First-principles data

formula; system; method; remark; common logarithm of the barrier-crossing frequency per free site, in s⁻¹, from the gas at 1 Torr and 100 °C; common logarithm of the barrier-crossing frequency per free site, in s⁻¹, from the gas at 1 Torr and 200 °C; common logarithm of the barrier-crossing frequency per free site, in s⁻¹, from the gas at 1 Torr and 300 °C; common logarithm of the barrier-crossing frequency per free site, in s⁻¹, from the gas at 1 Torr and 400 °C; lg(k/s⁻¹), adsorbed state → TS, at 100 °C; lg(k/s⁻¹), adsorbed state → TS, at 200 °C
α-cristobalite SiO2(101) with 4.9 single silanols per nm²; "reaction O-Cr(C5H5)* + H2O → O-Cr(OH)* + CpH (co-reactant's ligand exchange; following O-H* + CrCp2 → O-Cr(C5H5)* + CpH; the grafted Cr is bonded to one O and one OH of the surface), 1.63 nm² cell"; transition-state theory on rev-vdW-DF2//r2SCAN+rVV10; "r2SCAN+rVV10 missed its lab check on barriers; a lower path may exist; the products lie above the transition state"; -0.8; -0.5; -0.3; -0.1; 0.3; 2.7